First-principles data

DFT (PBEsol) predicts that Hf on the Ca site (Hf_Ca) in Ca2Pd4Ge3Si [C222] (on 1 of 6 sublattice sites) (remark: doubtful) has a ΔE_sub of 1.26 eV.
r2SCAN meta-GGA predicts that Cu on the Zn site (Cu_Zn) (site 1 of 4) in Ta3MoZn8 [P3m1] (on 1 of 24 sublattice sites) has a ΔE_sub of 0.25 eV.